Simulation summary

Pd2AgAl (space group P4/mmm) by r²SCAN -> volume 15.1 Å^3/atom
AlNiGe (space group No. 129) by r²SCAN -> unscreened plasma frequency 5.23 eV, RMS Fermi velocity 6.79 ×10⁵ m/s, resistivity–mean free path product (ρλ) 12.4 ×10⁻¹⁶ Ω m², minimum unscreened plasma frequency 4.04 eV, ω$_p$,max 5.73 eV, ρλ product along the best axis 10.6 ×10⁻¹⁶ Ω m²
GaY$_8$Ge$_3$Te$_4$ (space group No. 166) by r2SCAN+rVV10 -> spontaneous magnetization 0.010 T, spin polarization ratio at the Fermi level -19 %
Rb2Sm2US6 (space group C2/m) by r2SCAN+rVV10 (remark: 4f levels left out) -> theoretical direct band gap 0.86 eV
Ta$_3$MgB$_8$ (space group No. 191) by r²SCAN -> 5d-projected electron count per Ta site in the occupied bands 3.9, centre of gravity of the occupied Ta 5d states with respect to the Fermi energy -4.86 eV, 2p-projected electron count per B site in the occupied bands 2.6, centre of gravity of the occupied B 2p states with respect to the Fermi energy -5.98 eV
ScPdCuSi2 (space group I-4m2) by r²SCAN -> (ρλ)_max (worst transport axis) 16.3 ×10⁻¹⁶ Ω m²
Bi$_5$TiLa$_3$ (space group No. 193) by r2SCAN+rVV10 -> λ$_{dip}$ (reflectance) 580 nm, reflectance at the local minimum of the reflection spectrum 47 %
Nb2WSe6 (space group C2/m) by r2SCAN+rVV10 -> λ$_{dip}$ (reflectance) 420 nm, reflectance at the local minimum of the reflection spectrum 30 %
CuNiCo$_2$ (space group No. 99) by r²SCAN -> volume 10.9 Å^3/atom
Na4Ga3Ge3O12I (space group P-43n) by r²SCAN -> B/G ratio 2.84, longitudinal sound velocity 4.92 km/s, transverse sound velocity 2.41 km/s, average speed of sound 2.70 km/s, Debye characteristic temperature 311 K, lower limit of lattice thermal conductivity 0.81 W m-1 K-1
Fr2SeBr6 (space group Fm-3m) by r2SCAN+rVV10 -> E$_{hull}$ 0.0 meV per atom, ρ 5.29 g/cc, heat of formation with spin-orbit effects included -1.080 eV per atom
Zn$_5$Cu$_4$Fe (space group No. 123) by r²SCAN -> L* (CIELAB colour) 84, redness (a*) 1, CIE b* 13, CIE 1976 a,b chroma 13
AgRu$_2$Y$_4$ (space group No. 166) by r²SCAN -> volume 23.1 Å^3/atom
Zr2AlAs (space group Amm2) by r²SCAN -> small-sphere absorption in water over the 400–700 nm range 15 μm²/μm³, small-sphere absorption in water over the 700–1350 nm range 6.0 μm²/μm³
C$_9$H$_{16}$O$_3$ (space group No. 4) by r2SCAN+rVV10 -> conduction-band effective mass 4.00 m0
PtMgCa$_2$O$_6$ (space group No. 14) by r²SCAN -> volume 11.5 Å^3/atom
BaNi3(P2O7)2 (space group P21/c) by r2SCAN+U -> hole eff. mass (4° from c) 5.2 m0, m$_h$* along b 9.9 m0, effective hole mass along a direction tilted 4° from the normal to the b–c plane 21 m0
Fe$_3$Tb$_2$Si$_5$ (space group No. 128) by r²SCAN -> nearest-neighbour Fe–Si distance 2.31 Å, nearest-neighbour Tb–Si distance 2.75 Å
Ca2CuAu4Al3 (space group P-4m2) by r²SCAN -> density of states at the Fermi energy 0.44 per eV per atom
Fe5CoIr6 (space group C2/m) by r²SCAN -> magnetic moment 0.04 Bohr magnetons per atom
RhMgSr$_2$O$_5$ (space group No. 36) by r²SCAN -> E$_{hull}$ 105 meV per atom, E$_{coh}$ per atom 5.05 eV per atom, ρ 5.53 g/cc
Ba3Au2Zn2 (space group Immm) by r²SCAN -> 5p-projected electron count per Ba site in the occupied bands 6.0, centre of gravity of the occupied Ba 5p states with respect to the Fermi energy -14.24 eV, 5d-projected electron count per Au site in the occupied bands 9.8, centre of gravity of the occupied Au 5d states with respect to the Fermi energy -4.62 eV, 3d-projected electron count per Zn site in the occupied bands 10, centre of gravity of the occupied Zn 3d states with respect to the Fermi energy -7.52 eV
Ti3RhN (space group Cmcm) by r²SCAN -> stiffness coefficient c$_{44}$ 82.9 GPa, stiffness coefficient c$_{55}$ 109 GPa, stiffness coefficient c$_{66}$ 78.9 GPa
TiCsSbO$_4$ (space group No. 11) by r2SCAN+rVV10 -> density of states effective mass for electrons 6.1 m0, effective conduction band density of states (300 K) 3.7e+20 cm⁻³, spacing of the two lowest CBs 0.23 eV, effective mass (holes) 2.1 m0, hole density-of-states effective mass 2.4 m0, N$_v$ at 300 K 9.6e+19 cm⁻³
CuRb$_2$As (space group No. 63) by r2SCAN+rVV10 -> m$_h$* along b 2.7 m0, m$_h$* (∥ a) 3.5 m0, hole effective mass along the c axis 3.7 m0
Sc2AgZn2 (space group P4/mbm) by r²SCAN -> ε″ (interband, 0.5 eV) 52, ε″ (interband, 0.75 eV) 35, ε″ (interband, 1 eV) 20, ε″ (interband, 1.25 eV) 22, ε″ (interband, 1.5 eV) 25, ε″ (interband, 2 eV) 11
WFeCo (space group Imma) by r²SCAN -> magnitude of the Co quadrupole coupling constant 47.9 MHz, highest pure quadrupole resonance frequency of cobalt 10.2 MHz
ZnBaAs$_2$O$_7$ (space group No. 14) by r²SCAN -> density of states effective mass for electrons 0.45 m0, effective conduction band density of states (300 K) 7.6e+18 cm⁻³, spacing of the two lowest CBs 0.77 eV, effective mass (holes) 12 m0, hole density-of-states effective mass 11 m0, N$_v$ at 300 K 9.1e+20 cm⁻³
TaAl7 (space group Fm-3m) by r²SCAN -> Ta 5d contribution to N(E$_F$) in states per eV per Ta atom 1.38, Al 3p contribution to N(E$_F$) in states per eV per Al atom 0.27
CrMnAl4 (space group P4/mmm) by r²SCAN -> magnetic moment 0.07 Bohr magnetons per atom
In$_2$Hf$_4$BN (space group No. 164) by r²SCAN -> density of states at the Fermi energy 0.34 per eV per atom
CIPS (CuInP2S6) (space group Cc) by r2SCAN+rVV10 -> stiffness coefficient c$_{46}$ 1.4 GPa